Simulation summary

With DFT (r2SCAN), we obtain for MoLi4O5 (I4/m, no. 87) a shear modulus of 79.4 GPa and a Young's modulus of 187 GPa.